Task: estimate the r2SCAN meta-GGA result for a nearest-neighbor Te_{Si}–Cl_{i} pair in diamond cubic Si (charge +1) (remark: such values missed their lab check; one k-point can split like atoms by about 0.3 eV; the frozen core may make Si's shifts 10 to 20% too large).
Answer: initial-state Si 2p binding-energy shift from the perfect crystal (mean over 3 atoms 4.1 Å from the defect's centre) 0.39 eV, initial-state Si 2p binding-energy shift from the perfect crystal (mean over 2 atoms 4.2 Å from the defect's centre) 0.23 eV, initial-state Si 2p binding-energy shift from the perfect crystal (mean over 2 atoms 4.4 Å from the defect's centre) 0.33 eV, initial-state Si 2p binding-energy shift from the perfect crystal (one atom 4.5 Å from the defect's centre) 0.33 eV and initial-state Si 2p binding-energy shift from the perfect crystal (one atom 4.6 Å from the defect's centre) 0.33 eV

Task: estimate the r2SCAN meta-GGA result for a nearest-neighbor Mg_{Si}–V_{O} pair in α-quartz SiO2 (P3_221) (charge 0) (remark: such values missed their lab check; an unsure alignment).
Answer: initial-state Si 2p binding-energy shift from the perfect crystal (one atom 4.3 Å from the defect's centre) -1.17 eV, initial-state O 1s binding-energy shift from the perfect crystal (one atom 4.7 Å from the defect's centre) 0.68 eV, initial-state Si 2p binding-energy shift from the perfect crystal (one atom 5.1 Å from the defect's centre) -1.13 eV, initial-state Si 2p binding-energy shift from the perfect crystal (one atom 5.2 Å from the defect's centre, the lower in value of 2 sorts there) 1.18 eV and initial-state Si 2p binding-energy shift from the perfect crystal (one atom 5.2 Å from the defect's centre, the higher in value of 2 sorts there) 1.24 eV